DFT results

At the r2SCAN meta-GGA level, the Nb3Ni2Si3 (001) surface (#63) (no spin) shows a work function φ of 5.0 eV.
At the r2SCAN+U level, Mo9O26 (#13) shows a heat of formation of -1.9 eV/atom. Experimentally, Mo9O26 (phase not stated) has a formation enthalpy of -6531 kJ/mol, or -1.934 eV/atom.
According to r2SCAN meta-GGA, Mn4Co4Ge7 (I4/mmm) has a mean atomic volume of 14 Å^3/atom.
According to r2SCAN+U, NbMoO4 (#65) has a heat of formation of -2.6 eV/atom.